First-principles data

crystal; space group; experiment; theory; remark; formation energy per atom [eV/atom]
Au1 Ca2 N1; R3m, no. 160; -; mBEEF; -; -0.84
KC2S2; I4/mmm; -; MS0; -; -0.27
Nb1 Pt1; P4/mmm, no. 123; -; BEEF-vdW; -; -0.62
Li2BiSbS4; P2/m; -; PBEsol; -; -0.75
Si4GePd3; R3; -; PBEsol; -; -0.20
Cu1 Ge3 Sr1; I4mm, no. 107; -; PBEsol; -; -0.39
Cs1 K1 Se1; F-43m, no. 216; -; HSE06; -; -1.15
N1 Zr3; P6322, no. 182; -; r2SCAN+SOC; -; -1.05
In2 Se5 Sn1; P1, no. 1; -; PBEsol; -; -0.35
Cs2KLaCl6; Fm-3m; -; HSE06; doubtful: it includes the strain energy of another functional's geometry; -2.31
half-Heusler MgCuSb; F-43m, no. 216; -; LDA; -; -0.31
Hf3AgCu2; P4/mmm; -; r2SCAN; -; -0.01
Hf1 N1 Nb1; Cmmm, no. 65; -; r2SCAN; -; -1.15
S4 Sn2 Te2 Zr1; P3m1, no. 156; -; rVV10; -; -0.65
Nb1 S4 Sc1; C2/m, no. 12; -; MS-PBEl; doubtful: it includes the strain energy of another functional's geometry; -1.15
C2 V3; R-3c, no. 167; -; LDA; -; -0.58
In5AlSb6; R3; -; SevenNet-0 (machine-learned potential); -; -0.12
Cu1 Ni1; R-3m, no. 166; -; LDA; doubtful: it includes the strain energy of another functional's geometry; 0.03
Al4 In1 N5; Imm2, no. 44; -; HSE06; doubtful: it includes the strain energy of another functional's geometry; -1.13
chalcopyrite CdGeP2; I-42d, no. 122; formation enthalpy -97.2 kJ/mol; r2SCAN+SOC; doubtful: it includes the strain energy of another functional's geometry; -0.17
Ga1 In3 Se2 Y4; Pm, no. 6; -; HSE06; -; -1.10
Fe3 Sc1 Ta1 Ti1; I4/mmm, no. 139; -; r2SCAN; -; -0.08
H4 Pt1 Sr2; I4/mmm, no. 139; -; LDA; -; -0.71
Ge1 Ni1; P4/nmm, no. 129; -; PBEsol; -; -0.28